Calculated properties

Ta11PtSi24 (C2) by r2SCAN meta-GGA → magnetization M 0.0 μ_B/atom
Ga32O47S (#5) by B3LYP → magnetization M 0.0 μ_B/atom
Hf4IrNi (#97) by r2SCAN meta-GGA (remark: the magnetic order is undecided) → magnetization M 0.1 μ_B/atom
N6O14Pd (#14) by r2SCAN meta-GGA → magnetization M 0.0 μ_B/atom
K24Ag7BiF48 (P-1) by r2SCAN meta-GGA (remark: the magnetic order is undecided) → magnetization M 0.1 μ_B/atom
Cu2RbTaTe4 (#40) by r2SCAN meta-GGA → magnetization M 0.0 μ_B/atom
Sr7Pa4MoF44 (P1) by r2SCAN meta-GGA (remark: the magnetic order is undecided) → magnetization M 0.0 μ_B/atom
CuGa3Pr (#107) by r2SCAN+rVV10 (remark: 4f moments left out) → magnetization M 0.0 μ_B/atom
In8Sn3Sr3 (#8) by r2SCAN+rVV10 → magnetization M 0.0 μ_B/atom
Ba2O6PrSb (#148) by r2SCAN meta-GGA (remark: 4f moments left out) → magnetization M 0.0 μ_B/atom
Bi15NiO64V16 (#119) by r2SCAN meta-GGA → magnetization M 0.0 μ_B/atom
CoGeLi (#129) by r2SCAN meta-GGA → magnetization M 0.0 μ_B/atom